With harmonic transition-state theory on rev-vdW-DF2, we obtain for the reaction Mo(N(CH3)2)* + O* → Mo(CH3NCH2)* + OH* on Mo(111) (remark: this method missed its lab check on barriers) a log10(k_f/s⁻¹) at 200 °C, per site at unit coverages of 2.8, a log10(k_f/s⁻¹) at 300 °C, per site at unit coverages of 4.5, a log10(k_f/s⁻¹) at 400 °C, per site at unit coverages of 5.7 and a log10 of the backward rate constant in site⁻¹ s⁻¹ at 300 °C and unit coverages of 9.3.
With harmonic transition-state theory on r2SCAN+rVV10//rev-vdW-DF2, we obtain for the reaction Ru(Me-amd)2* + H* → Ru(Me-amd)* + HMe-amd* on Ru(0001) (HMe-amd: N,N'-dimethylacetamidine, Me-amd: N,N'-dimethylacetamidinate) (remark: the same calculation in rev-vdW-DF2 missed its lab check on barriers; the path may rise further; a much lower path may exist; only an estimate, as no saddle converged) a log10(k_f/s⁻¹) at 200 °C, per site at unit coverages of -0.8, a log10(k_f/s⁻¹) at 300 °C, per site at unit coverages of 1.9, a log10(k_f/s⁻¹) at 400 °C, per site at unit coverages of 3.8 and a log10 of the backward rate constant in site⁻¹ s⁻¹ at 300 °C and unit coverages of 5.9.